Crystal & Symmetry & System & Functional & Remark & Result \\
\hline
Cl-site P in free-standing BiOCl single layer & - & - & r2SCAN+rVV10+SOC & such values missed their lab check & (+2/−2) CTL above the VBM 2.00 eV; (+2/−2) CTL below the CBM 0.84 eV; vacuum-aligned ε(+2/-2) -5.73 eV \\
ordered Mg0.25Zn0.75Se & P-43m & substitutional tungsten on the zinc site (W_Zn), chemically ordered alloy & HSE06 & spin-orbit coupling matters here, and is left out; less sure for a partly filled d or f shell; the host's gap may be too narrow & (+2/+1) CTL above the VBM 1.25 eV; (+2/+1) CTL below the CBM 1.39 eV; (+1/0) CTL above the VBM 1.90 eV; (+1/0) CTL below the CBM 0.73 eV \\